First-principles data

Compound & Case & Functional & Remark & ⁶⁷Zn NMR quadrupolar coupling parameter C_Q [MHz] \\
\hline
a-InGaZnO₄ & Zn atom (bonded to 4 O; 2.86 Å from the defect) at an O vacancy holding one H (charge +1; as H on metal; the missing O was bonded to 1 In, 1 Ga and 2 Zn; nearest metals Zn at 2.1 Å, Ga at 2.1 Å, In at 2.1 Å, Zn at 2.3 Å and Zn at 3.3 Å) & HSE06 on r2SCAN geometries & such values missed their lab check; a learned potential made the glass & 22.2 \\